Calculated properties

DFT (r2SCAN) predicts that Co3CuAl3 (space group R3m, No. 160) (uniaxial ε_[0001] = +3%, ε⊥ = 0) (remark: doubtful) has an energy relative to the unstrained cell of 8.241 meV/atom and a uniaxial stress, positive in tension of 6.867 GPa.
CHGNet 0.3.0 (machine-learned potential) predicts that VFe4AlSi2 (space group R3m, No. 160) (uniaxial [0001] strain of -0.8%) has an energy relative to the unstrained cell of 0.457 meV/atom and a uniaxial stress, positive in tension of -1.589 GPa.
DFT (LDA) gives Bi2O2Se (bismuth oxyselenide) (space group I4/mmm, No. 139) ([001]–[100] shear strain: +0.75%) an energy relative to the unstrained cell of 0.079 meV/atom and a shear stress of 0.167 GPa.
WC gives SiC2N4 (space group Pn-3m, No. 224) (ε_biax = +3% in the (001) plane, all other strains zero) an energy relative to the unstrained cell of 24.00 meV/atom and a mean in-plane stress, positive in tension of 5.581 GPa.
MACE-MPA-0 (machine-learned potential) predicts that BaAgBi (space group P63/mmc, No. 194) (ε_biax = +3% in the (11-20) plane, all other strains zero) has an energy relative to the unstrained cell of 11.55 meV/atom and a mean in-plane stress, positive in tension of 1.693 GPa.
PET-MAD-S 1.6 (machine-learned potential) gives NiPd7B4 (space group Cm, No. 8) (uniaxial ε_[001] = -2.4%, ε⊥ = 0) an energy relative to the unstrained cell of 6.814 meV/atom and a uniaxial stress, positive in tension of -7.685 GPa.
PET-MAD-S 1.6 (machine-learned potential) predicts that Ga5AlP2As4 (space group Pmm2) (+1.8% shear strain between [010] and [001]) has an energy relative to the unstrained cell of 1.381 meV/atom and a shear stress of 1.058 GPa.
PET-MAD-S 1.6 (machine-learned potential) gives Ta2Nb5 (space group I4/mmm) (-2% biaxial strain in the (001) plane) an energy relative to the unstrained cell of 4.999 meV/atom and a mean in-plane stress, positive in tension of -2.374 GPa.
PET-MAD-S 1.6 (machine-learned potential) predicts that La2Fe2CoPtB4 (space group C222, No. 21) (uniaxial [001] strain of +1.5%) has an energy relative to the unstrained cell of 2.157 meV/atom and a uniaxial stress, positive in tension of 3.238 GPa.
LAK predicts that hcp aluminum ([0001]–[11-20] shear strain: +1.8%) (remark: doubtful: the k-mesh, or the interpolation on it, may be too coarse) has an energy relative to the unstrained cell of 0.737 meV/atom and a shear stress of 0.658 GPa.
BKS (force field) gives orthorhombic tridymite (silica) (space group C2221, No. 20) ([001]–[100] shear strain: +3.6%) an energy relative to the unstrained cell of 1.675 meV/atom and a shear stress of 1.005 GPa.
DFT (r2SCAN) gives 2H-ScCuO2 (space group P63/mmc) (+2.4% shear strain between [1-100] and [11-20]) an energy relative to the unstrained cell of 1.751 meV/atom and a shear stress of 1.815 GPa.
PET-OMat-S (machine-learned potential) gives WV3O8 (space group Cmmm, No. 65) (biaxially strained by +2% in the (001) plane) an energy relative to the unstrained cell of 7.360 meV/atom and a mean in-plane stress, positive in tension of 5.401 GPa.
DFT (r2SCAN) gives YBiO4 (space group I41/amd, No. 141) (biaxially strained by -1.6% in the (001) plane) an energy relative to the unstrained cell of 5.373 meV/atom and a mean in-plane stress, positive in tension of -3.266 GPa.
PET-OMat-S (machine-learned potential) predicts that Co2Pt4AuCu (space group P4mm, No. 99) (biaxially strained by -1.5% in the (110) plane) has an energy relative to the unstrained cell of 4.204 meV/atom and a mean in-plane stress, positive in tension of -3.294 GPa.
SevenNet-0 (machine-learned potential) gives Ta2SnSe4 (space group Imm2, No. 44) (biaxially strained by +3.6% in the (100) plane) an energy relative to the unstrained cell of 13.10 meV/atom and a mean in-plane stress, positive in tension of 2.174 GPa.
MACE-MPA-0 (machine-learned potential) gives BaGe7P12 (space group R-3, No. 148) (ε_biax = +2% in the (0001) plane, all other strains zero) an energy relative to the unstrained cell of 6.123 meV/atom and a mean in-plane stress, positive in tension of 2.106 GPa.
SevenNet-l3i5 (machine-learned potential) predicts that Cu4Ag3Sn3 (space group P3m1, No. 156) (biaxially strained by -3% in the (0001) plane) has an energy relative to the unstrained cell of 10.64 meV/atom and a mean in-plane stress, positive in tension of -2.944 GPa.
DFT (r2SCAN) gives SrAg2GeS2Se2 (space group P1, No. 1) (biaxially strained by -3% in the (010) plane) an energy relative to the unstrained cell of 8.071 meV/atom and a mean in-plane stress, positive in tension of -1.711 GPa.
PET-OMat-S (machine-learned potential) predicts that B2 MnPd (space group Pm-3m) (+2.4% biaxial strain in the (001) plane) (remark: not the ground state) has an energy relative to the unstrained cell of 1.088 meV/atom and a mean in-plane stress, positive in tension of 0.982 GPa.
MACE-MPA-0 (machine-learned potential) predicts that β-mercury sulfide (space group F-43m, No. 216) (biaxially strained by +1.5% in the (001) plane) has an energy relative to the unstrained cell of 1.394 meV/atom and a mean in-plane stress, positive in tension of 0.551 GPa.
SevenNet-0 (machine-learned potential) gives kotulskite (PdTe) (space group P63/mmc) (+1.5% shear strain between [1-100] and [0001]) an energy relative to the unstrained cell of 0.171 meV/atom and a shear stress of 0.161 GPa.
PET-OMat-S (machine-learned potential) gives Mg2ZnCoF8 (space group P-1, No. 2) ([100]–[001] shear strain: +1.12%) an energy relative to the unstrained cell of 0.318 meV/atom and a shear stress of 0.771 GPa.
PET-OMat-S (machine-learned potential) predicts that BaCaAg2As2 (space group P-3m1, No. 164) (uniaxial [11-20] strain of -1.5%) has an energy relative to the unstrained cell of 1.534 meV/atom and a uniaxial stress, positive in tension of -1.285 GPa.